First-principles data

thortveitite-type Y2Si2O7, (110) surface, 10.7 Å film by r2SCAN+rVV10 -> theoretical band gap 4.81 eV
hexagonal HfReS2Se2 (space group P-6m2) by LDA -> density of states within about 0.4 eV of the Fermi level 0.429 states/eV per atom
AuAsO3 (space group C2/c) by GGA-PBE -> volume 21.6 Å³/atom
monoclinic Mo2SeTe3 (space group P21/m), atomically thin sheet, 2 layers by rev-vdW-DF2 -> theoretical band gap 0.83 eV